At the HSE12s level, a (110) slab of In₂CuPd₃ (P4/mmm) (4.6 Å slab) (remark: doubtful) shows an E_vac − EF of 4.4 eV. According to rev-vdW-DF2, a (100) slab of NiCaCN (~9 Å thick, indexed on the ordered crystal's axes) has an E_vac − EF of 3.2 eV. At the r2SCAN+SOC level, a freestanding sheet of Ti₂HfTe₆ (P3̄1m) (2 monolayers) shows an E_vac − EF of 4.9 eV. At the HSE03 level, a (100) slab of ThCr2Si2-type Co₂RbSe₂ (7.6 Å slab) (remark: doubtful) shows an E_vac − EF of 3.7 eV. According to vdW-DF2, a (112̄0) slab of WNbSi₂C₄ (P3m1) (4.7 Å slab) has an E_vac − EF of 4.7 eV. According to DFT-r2SCAN, the (100) surface of MgLu2Ge2 (P4/mbm) (7.1 Å film) has an E_vac − EF of 3.3 eV. According to DFT-PBEsol, a (111) film of Y2Ni6B (about 9 Å thick (on the ordered crystal's own axes), with Er for the outermost Y) has an E_vac − EF of 3.6 eV. According to DFT-HSE06, a (101̄0) slab of Cu₅Si (P6̄2m) (11.4 Å slab) has an E_vac − EF of 4.3 eV. According to r2SCAN+SOC, the (001) surface of Nb6Mo5Cu (Immm) (6.7 Å film) has an E_vac − EF of 4.9 eV. According to DFT-PBEsol, a (112̄0) slab of VScB₄ (P6/mmm) (9.1 Å slab) has an E_vac − EF of 4.5 eV. At the DFT-PBEsol level, a (100) slab of Ir₂Mo (Pnma) (4.8 Å slab) shows an E_vac − EF of 5.0 eV. According to DFT-PBEsol, a (010) slab of CuAl₂ (approximately 8 Å thick, {110} in cubic notation, with ruthenium replacing the outermost copper) has an E_vac − EF of 4.4 eV. According to DFT-HSE06, a (101) slab of Al₄CuTi₅ (P4/mmm) (5.5 Å slab) has an E_vac − EF of 3.7 eV. According to DFT-HSE06, a (110) slab of AgAuHf (P4/mmm) (7.5 Å slab) has an E_vac − EF of 4.4 eV. At the DFT-HSE06 level, a (112̄0) slab of La₂PTe (R3m) (17.0 Å slab) shows an E_vac − EF of 2.8 eV. According to DFT-r2SCAN, a (100) slab of paramontroseite VO₂ (4.6 Å slab) has an E_vac − EF of 5.8 eV. As measured, VO2 (P21/c) has a work function of 4.81 eV. At the WC level, the (110) surface of Ca3Zn2Ge4 (C2/m) (11.7 Å film) shows an E_vac − EF of 2.9 eV. According to DFT-HSE06, the (110) surface of ZrV4Ru5 (P4/mmm) (8.4 Å film) has an E_vac − EF of 4.7 eV. According to SG4, the (100) surface of Sc5HfN4 (C2/m) (6.7 Å film) has an E_vac − EF of 2.7 eV. At the SCAN+rVV10 level, a (100) film of Pd4Au4Ag (about 8 Å thick (on the ordered crystal's own axes), with Cu for the outermost Au) shows an E_vac − EF of 4.9 eV. At the DFT-PBEsol level, a (101̄0) slab of Zn₆CuZr₂ (P3̄m1) (9.3 Å slab) shows an E_vac − EF of 3.9 eV. At the r2SCAN+rVV10 level, a (100) slab of Mo₄Zr (I4/m) (7.2 Å slab) shows an E_vac − EF of 4.4 eV. At the v2-sregTM level, the (010) surface of PtPd5GeSi2 (Amm2) (16.7 Å film) shows an E_vac − EF of 4.7 eV. At the HSE06+D3(BJ) level, a freestanding sheet of ordered ZrSe₀.₅Te₁.₅ (Pm) (2 monolayers) (remark: doubtful) shows an E_vac − EF of 5.0 eV. According to DFT-HSE06, iodine on the tellurium site (I_{Te}) (site 3 of 6) in a sheet of SnSb₃Te₆ (1 in every 12 substituted) (remark: doubtful) has an E_vac − EF of 5.1 eV. At the v2-sregTM level, the (10-10) surface of Sc3AsS2 (P-3m1) (9.6 Å film) shows an E_vac − EF of 3.7 eV. According to vdW-DF-cx, a (100) slab of Al₂Ni₂Sc (P4/nmm) (3.8 Å slab) has an E_vac − EF of 4.0 eV. According to DFT-HSE06, germanium on the antimony site (Ge_{Sb}) in a sheet of Bi₂Sb₂Ga₂Te₉ (1 in every 4 substituted) has an E_vac − EF of 5.0 eV. At the DFT-PBEsol level, a (111) film of Pd2Ni6N (about 8 Å thick (on the ordered crystal's own axes), with Co for the outermost Ni) shows an E_vac − EF of 5.2 eV. At the r2SCAN-L level, a (001) slab of pyrite LiO₂ (12.0 Å slab) shows an E_vac − EF of 5.2 eV. At the r2SCAN+D3(BJ) level, a freestanding sheet of Ta₄Co₂PdSe₁₂ (C2/m) (1L) (remark: doubtful) shows an E_vac − EF of 5.4 eV. According to r2SCAN+D3(BJ)-ATM, a freestanding sheet of Cu₂Ca₃O₄Br₂ (I4/mmm) (1L) has an E_vac − EF of 5.7 eV.